Simulation summary

crystal, symmetry, system, functional, distance between the Be-Be neighbours that the load stretches most (at 0% shear strain) [Å], distance between the Be-Be neighbours that the load stretches most (at 1.4% shear strain) [Å], distance between the Be-Be neighbours that the load stretches most (at 3.5% shear strain) [Å], distance between the Be-Be neighbours that the load stretches most (at 7% shear strain) [Å], distance between the Be-Be neighbours that the load stretches most (at 10.5% shear strain) [Å], distance between the Be-Be neighbours that the load stretches most (at 14% shear strain) [Å]
Be, P63/mmc, "in shear on (0001) along [2-1-10], other stresses relaxed", r2SCAN, 2.212, 2.225, 2.247, 2.288, 2.333, 2.381